formula, space group, system, theory, d_max from P to its first coordination shell [Å], volumetric change [%]
Cl2 F1 O1 P1, "P2₁/c, monoclinic", at 4 GPa, r2SCAN+D3(BJ), 1.531, -18.47